{"compound": "ordered Hf1.5Ti1.5Si2", "space_group": "Amm2", "method": "DFT (r2SCAN)", "mean density of states in a window of roughly ±0.4 eV centred on EF [states/eV per atom]": 0.661, "formation energy referenced to the P4/mbm phases of Hf3Si2 and Ti3Si2 [meV atom⁻¹]": 35.89}
{"compound": "HfAs", "space_group": "R3m", "system": "neutral vacant arsenic site (Va_{As}) (site 2 of 2), supercell of 28 atoms", "method": "DFT (r2SCAN)", "mean density of states in a window of roughly ±0.4 eV centred on EF [states/eV per atom]": 0.336}
{"compound": "Mn2ReCdGe2", "space_group": "Cccm", "method": "optB86b-vdW", "mean density of states in a window of roughly ±0.4 eV centred on EF [states/eV per atom]": 0.831, "spin polarization P close to the Fermi level [%]": -9.81, "largest local magnetic moment (spin contribution) [μB]": 2.895}
{"compound": "Ti3In2Se6", "space_group": "C2/m", "system": "vanadium atom occupying a titanium lattice site (site 2 of 2), substitution level 1/9", "method": "DFT (r2SCAN)", "mean density of states in a window of roughly ±0.4 eV centred on EF [states/eV per atom]": 0.367, "spin polarization P close to the Fermi level [%]": 52.75, "total magnetization of the cell [μB]": 1.06, "largest local magnetic moment (spin contribution) [μB]": 2.330}
{"compound": "Pd2Ag2Zn", "space_group": "I4/mmm", "method": "r2SCAN+SOC", "mean density of states in a window of roughly ±0.4 eV centred on EF [states/eV per atom]": 0.245}
{"compound": "La2NiAgZn", "space_group": "P21/m", "system": "Li substituting for Ag, 25% Li", "method": "HISS", "mean density of states in a window of roughly ±0.4 eV centred on EF [states/eV per atom]": 0.591}
{"compound": "Sr2AgCuBiAs", "space_group": "Cm", "method": "DFT (r2SCAN)", "mean density of states in a window of roughly ±0.4 eV centred on EF [states/eV per atom]": 0.077, "formation energy referenced to the P-6m2 phases of Sr2AgCuAs2 and Sr2AgCuBi2 [meV atom⁻¹]": 18.09}
{"compound": "CaScCu2Ga2", "space_group": "P-3m1", "system": "neutral vacant calcium site (Va_{Ca}), supercell of 36 atoms", "method": "DFT-PBEsol", "mean density of states in a window of roughly ±0.4 eV centred on EF [states/eV per atom]": 0.555}
{"compound": "TiAg4", "space_group": "C2/m", "system": "tungsten atom occupying a titanium lattice site (W_{Ti}), substitution level 1/6", "method": "hybrid DFT (HSE06)", "mean density of states in a window of roughly ±0.4 eV centred on EF [states/eV per atom]": 0.556}
{"compound": "Ti6VRh5", "space_group": "C2/m", "system": "gold atom occupying a rhodium lattice site (Au_{Rh}) (next to 4 Rh, 8 Ti and 2 V), substitution level 1/15", "method": "DFT (r2SCAN)", "mean density of states in a window of roughly ±0.4 eV centred on EF [states/eV per atom]": 0.882}
{"compound": "SnSi3C", "space_group": "Imm2", "method": "hybrid DFT (HSE06)", "mean density of states in a window of roughly ±0.4 eV centred on EF [states/eV per atom]": 0.038}
{"compound": "ZrOsAs", "space_group": "P31m", "method": "MS-B86bl", "remark": "doubtful: the cell's symmetry or starting geometry may have kept it from a lower structure", "mean density of states in a window of roughly ±0.4 eV centred on EF [states/eV per atom]": 0.475}
{"compound": "Ti4CdCu", "space_group": "Cmmm", "method": "r2SCAN-L", "mean density of states in a window of roughly ±0.4 eV centred on EF [states/eV per atom]": 0.964}
{"compound": "La2Cu4Zn3Ga", "space_group": "P-4m2", "system": "neutral vacant zinc site (Va_{Zn}) (4-fold site), supercell of 30 atoms", "method": "DFT-PBEsol", "mean density of states in a window of roughly ±0.4 eV centred on EF [states/eV per atom]": 0.660}
{"compound": "Sc2ZrO", "space_group": "Cmmm", "system": "neutral vacant scandium site (Va_{Sc}), supercell of 36 atoms", "method": "DFT (r2SCAN)", "mean density of states in a window of roughly ±0.4 eV centred on EF [states/eV per atom]": 0.859}
{"compound": "Y3GaN", "space_group": "Pm-3m", "method": "optB88-vdW", "mean density of states in a window of roughly ±0.4 eV centred on EF [states/eV per atom]": 0.393}
{"compound": "TiRh6Al5", "space_group": "Cmmm", "system": "neutral vacant rhodium site (Va_{Rh}) (next to 7 Al and 1 Ti), supercell of 36 atoms", "method": "r2SCAN-L", "mean density of states in a window of roughly ±0.4 eV centred on EF [states/eV per atom]": 0.379}
{"compound": "Y2Pd6B", "space_group": "Fm-3m", "system": "neutral palladium-on-yttrium antisite (Pd_{Y}), supercell of 36 atoms", "method": "optB86b-vdW", "mean density of states in a window of roughly ±0.4 eV centred on EF [states/eV per atom]": 0.404}
{"compound": "Hf4C3Sb", "space_group": "P6_3/mmc", "system": "neutral hydrogen in an interstitial position (H_{i}), supercell of 48 atoms", "method": "mBEEF", "remark": "doubtful", "mean density of states in a window of roughly ±0.4 eV centred on EF [states/eV per atom]": 0.315}
{"compound": "RaCoTeO6", "space_group": "P312", "system": "neutral copper in an interstitial position (Cu_{i}), supercell of 27 atoms", "method": "LAK", "mean density of states in a window of roughly ±0.4 eV centred on EF [states/eV per atom]": 0.249, "spin polarization P close to the Fermi level [%]": 65.67, "total magnetization of the cell [μB]": 10, "largest local magnetic moment (spin contribution) [μB]": 2.754}
{"compound": "Mn2Cr6Co", "space_group": "Immm", "method": "DFT (r2SCAN)", "remark": "doubtful", "mean density of states in a window of roughly ±0.4 eV centred on EF [states/eV per atom]": 0.750, "spin polarization P close to the Fermi level [%]": -34.08, "largest local magnetic moment (spin contribution) [μB]": 3.547}
{"compound": "Sr3Au2Al7", "space_group": "R-3m", "method": "rMS-RPBEl", "mean density of states in a window of roughly ±0.4 eV centred on EF [states/eV per atom]": 0.394}
{"compound": "GeSi3C", "space_group": "R3m", "system": "cobalt atom occupying a silicon lattice site (Co_{Si}) (site 3 of 6), substitution level 1/18", "method": "r2SCAN+rVV10", "mean density of states in a window of roughly ±0.4 eV centred on EF [states/eV per atom]": 0.158}
{"compound": "Y6ZnSe5", "space_group": "C2/m", "system": "neutral Zn interstitial, 36-atom cell", "method": "DFT-PBEsol", "mean density of states in a window of roughly ±0.4 eV centred on EF [states/eV per atom]": 0.417}